Simulation summary

When Ca6Ag6SbAsP4 in P-6 is calculated with r2SCAN+D3(BJ), the energy of mixing ΔE_mix (reference states: Ca3Ag3AsP2 and Ca3Ag3SbP2, both in space group P-62m) is 4.282 meV/atom.